First-principles data

Calculations on an O atom (of a hydroxyl; neighbours In at 2.14 Å (which has 6 O), In at 2.17 Å (5 O); H at 0.967 Å; 0.97 Å from the defect) at interstitial H (charge +1; as a hydroxyl; nearest metals In at 2.6 Å, In at 2.7 Å, Ga at 3.0 Å, Ga at 3.1 Å and Zn at 3.1 Å) in low-density a-InGaZnO4 model with ρ = 5.24 g·cm⁻³ (broadened by 1 eV, energy scale aligned to the experimental peak of ZnO) with r2SCAN with a full core hole (remark: such values missed their lab check; a learned potential made the glass) yield an O K-edge onset energy (σ = 0.25 Mb) of 532.96 eV, a center of mass of the O K-edge XAS spectrum between 528 and 548 eV of 539.04 eV, an E_peak (O K-edge XAS, peak 1 of 3) of 534.8 eV, an absorption peak position E_peak at the O K edge (peak 2 of 3) of 538.6 eV and an O K-edge photoabsorption peak location (no. 3 of 3) of 547.3 eV.